First-principles data

amorphous Si3N4 substrate covered with NH2 at 4.3 per nm² and NH at 4.3 per nm², etch step (*N)3Si(NH2) + HF(g) → (*N)2SiF(NH2) + *NH (HF breaking the Si-N back bond), at the Si that starts bonded to N at 1.72, N at 1.75, N at 1.77 and N at 1.77 Å, whose 1.77 Å bond breaks, 1.16 nm² cell by HSE06-D3(BJ)//r²SCAN+rVV10 (remark: one patch of a glass that a learned potential made; one site of one small amorphous model; the surface is metastable, as it has a lower form) => calculated E_g of the thin slab before reaction, surface states included 4.34 eV, vacuum-referenced highest occupied eigenvalue of the slab prior to the step -5.17 eV, E_LUMO (slab, before reaction, vs. vacuum) -0.83 eV
a-SiO2 with 4.1 surface OH sites per nm², etch step (*O)2Si(OH)2 + H2O(g) → (*O)Si(OH)3 + *OH (H2O breaking the Si-O back bond, with a neighbouring group of the surface as the proton's relay; once the site has reacted with 1 H2O), at the Si that starts bonded to O at 1.62, O at 1.63, O at 1.63 and O at 1.64 Å, whose 1.64 Å bond breaks, 1.45 nm² cell by r²SCAN+rVV10 (remark: one patch of a glass that a learned potential made; one site of one small amorphous model; the surface is metastable, as it has a lower form) => calculated E_g of the thin slab before reaction, surface states included 5.99 eV, calculated electronic band gap of the product-adsorbed thin slab, with surface states included 6.06 eV
pristine Ge(100) in the p(2×2) asymmetric-dimer structure, etch step PF3(g) → F (on 1 Ge) + PF2 (on 1 Ge) (PF3 breaking its P-F bond), 1.28 nm² cell by r²SCAN+rVV10 (remark: its k-points omit Γ, so the gap may be too wide) => calculated E_g of the thin slab before reaction, surface states included 0.41 eV, calculated E_gap (thin slab, incl. surface states, TS) 0.49 eV, calculated electronic band gap of the product-adsorbed thin slab, with surface states included 0.44 eV
dimerized Si(100)-(2×1) with one terminal Si-H bond per dimer atom, etch step F2(g) → F (on a further Si and a further Si) + F (on a further Si), with the surface's Si-Si and Si-Si parted (the first reaction of F2 near the Si-O back bond of (*O)(*Si)(*SiH)SiH; O inserted in one of its back bonds), 1.18 nm² cell by HSE06-D3(BJ)//r²SCAN+rVV10 (remark: its k-points omit Γ, so the gap may be too wide) => calculated E_g of the thin slab before reaction, surface states included 2.29 eV, vacuum-referenced highest occupied eigenvalue of the slab prior to the step -5.59 eV, E_LUMO (slab, before reaction, vs. vacuum) -3.31 eV, calculated electronic band gap of the product-adsorbed thin slab, with surface states included 1.60 eV
a-Al2O3 with F at an areal density of 7.2 × 10¹⁴ cm⁻², etch step *AlF2 + HCl(g) → *AlF2-Cl + H (on 1 O) (HCl splitting its H-Cl bond), at a site with one Al that starts bonded to F at 1.65, F at 1.72, O at 1.79 and O at 1.82 Å, 1.11 nm² cell by HSE06-D3(BJ)//r²SCAN+rVV10 (remark: one patch of a glass that a learned potential made; one site of one small amorphous model; the surface is metastable, as it has a lower form) => calculated E_g of the thin slab before reaction, surface states included 5.53 eV, vacuum-referenced highest occupied eigenvalue of the slab prior to the step -9.28 eV, E_LUMO (slab, before reaction, vs. vacuum) -3.74 eV, calculated E_gap (thin slab, incl. surface states, TS) 5.50 eV, calculated electronic band gap of the product-adsorbed thin slab, with surface states included 4.88 eV
amorphous Si2N2O terminated with 1.7 NH2, 3.4 OH and 3.4 NH groups per nm², etch step (*NH)2(*O)Si(OH) + HF(g) + H2O(g) → (*NH)(*O)SiF(OH) + *NH2 + H2O(g) (HF breaking the Si-N back bond, with H2O as the proton's relay), at the Si that starts bonded to O at 1.62, O at 1.66, N at 1.70 and N at 1.73 Å, whose 1.73 Å bond breaks, 1.18 nm² cell by HSE06-D3(BJ)//r²SCAN+rVV10 (remark: its edge-sharing tetrahedra may be unusually reactive; one patch of a glass that a learned potential made; one site of one small amorphous model; the surface is metastable, as it has a lower form) => calculated electronic band gap of the thin slab model at the end of the step, including surface states, with any evolved gas removed 5.22 eV, E_HOMO of the reacted slab (E_vac = 0, any gas product removed) -6.29 eV, lowest unoccupied eigenvalue of the reacted slab, referenced to the vacuum level, with no gas-phase products present -1.07 eV
Si0.5Ge0.5(100)-(2×1):Cl (one Cl per dimer atom), etch step (*Ge)2(*GeCl)SiCl + HCl(g) → (*Ge)2SiCl2 + *GeHCl (HCl breaking the Si-Ge dimer bond), at the Si that starts bonded to Cl at 2.04, Ge at 2.38, Ge at 2.39 and Ge at 2.46 Å, whose 2.46 Å bond breaks, 1.22 nm² cell by HSE06-D3(BJ)//r²SCAN+rVV10 (remark: its k-points omit Γ, so the gap may be too wide; one random arrangement of the alloy) => calculated E_g of the thin slab before reaction, surface states included 1.89 eV, vacuum-referenced highest occupied eigenvalue of the slab prior to the step -6.59 eV, E_LUMO (slab, before reaction, vs. vacuum) -4.69 eV, calculated E_gap (thin slab, incl. surface states, TS) 1.87 eV, calculated electronic band gap of the product-adsorbed thin slab, with surface states included 1.89 eV
bare (111) surface of cubic bixbyite In2O3, etch step CH3F(g) → CH3 (on 1 O) + F (on 2 In) (CH3F breaking its C-F bond), 1.78 nm² cell by HSE06-D3(BJ)//r²SCAN+rVV10 => calculated E_g of the thin slab before reaction, surface states included 2.35 eV, vacuum-referenced highest occupied eigenvalue of the slab prior to the step -7.22 eV, E_LUMO (slab, before reaction, vs. vacuum) -4.87 eV, calculated E_gap (thin slab, incl. surface states, TS) 2.37 eV, calculated electronic band gap of the product-adsorbed thin slab, with surface states included 2.37 eV